Simulation summary

When ordered Mg0.6Zn0.4S (space group Immm, No. 71) ([010] axis strained uniaxially by -1%) is calculated with DFT-PBE, the hole effective mass (harmonic mean over directions) is 0.710 m_e, the E(ε) − E(0) is 0.655 meV atom⁻¹ and the applied uniaxial stress (σ > 0 for tension) is -1.232 GPa.